Compound; Symmetry; System; Theory; Remark; Result
the aqueous reaction Si(CH3)(OSiH3)3 + H2SO4 → Si(CH3)(OSiH3)2(OS(O)2(OH)) + SiH3(OH); -; undissociated molecules at 1 mol/L in pure water, no explicit solvent; LC-ωPBE-D3(BJ)/SMD//B3LYP-D4; checked against only a few measurements; Δ_rG(25 °C) 14.2 kJ/mol
MoNi3; Pmmn; with the a axis shorter than b; r2SCAN+SOC; not checked against measurements; "total Fermi surface area, summed over both spins 29.1 Å⁻²; average carrier speed at the Fermi level 3.17 ×10⁵ m/s; density of states at the Fermi level 0.784 states/(eV atom)"
V2N; P-31m; Ru migration by the vacancy mechanism, on V's site, paired with a vacancy of V; r2SCAN; not checked against measurements; E_b(solute–vacancy), with E_b > 0 for attraction 0.41 eV
a-GaZnO (Ga:Zn = 5:1); -; "O vacancy holding one H (charge 0; with one electron trapped on metals)"; r2SCAN; "not checked against measurements; a learned potential made the glass; such forms are almost never the stable ones; some sites may ionize in a larger cell; some sites aren't minima in HSE06"; "SD of the complete ESR hyperfine pattern from In, Ga and H (21-site average) 93.8 mT; rms width of the whole ESR spectrum from In, Ga and H hyperfine splittings (smallest of 21 sites) 43.8 mT; greatest overall electron spin resonance rms line width due to In, Ga and H hyperfine structure among 21 sites 191.3 mT; standard deviation (1σ) across 21 sites of the overall rms ESR linewidth from In, Ga and H hyperfine coupling 42.5 mT"
a-Al2O3 with a surface OH coverage of 7.2 per nm²; -; "Mo(CO)6 adsorbed on a full inhibitor layer of 2,2,6,6-tetramethyl-3,5-heptanedione (enol) (bound by Hthd + OH* → C11H19O2* + H2O; 1.8 per nm²), less one molecule per cell,, supercell area of 1.11 nm²"; r2SCAN+rVV10; "one patch of a glass that a learned potential made; the slab has a lower form"; "shortest adsorbate–surface O–H distance (O of the adsorbate, H of the surface) 2.24 Å; z-position of the precursor Mo relative to the top heavy atom of the undisturbed layer -0.6 Å; Q_Bader(adsorbate) -0.05 e"
dissociative electron attachment to gas-phase TaOF3 yielding F⁻ and TaOF2; -; -; B2GP-PLYP-D3(BJ)//ωB97X-D3(BJ); not checked against measurements; thermochemical threshold E_th(0 K) 3.18 eV
the gas-phase reaction GaCl2Br → GaCl2 + Br; -; -; ωB97M-V//PBE0-D3(BJ); not checked against measurements; "ΔH_diss(298 K) of the bond 334.6 kJ/mol; Δ_rG (298 K, 1 bar) 295 kJ/mol; Δ_rG (500 K, 1 bar) 268 kJ/mol; Δ_rG (700 K, 1 bar) 240 kJ/mol"
gaseous Zr(OiPr)4; -; name: tetraisopropoxozirconium; ωB97M-V//ωB97X-D3(BJ); "not checked against measurements; the ion is at best metastable"; "adiabatic electron affinity EA_ad -0.43 eV; anion vertical detachment energy 1.11 eV"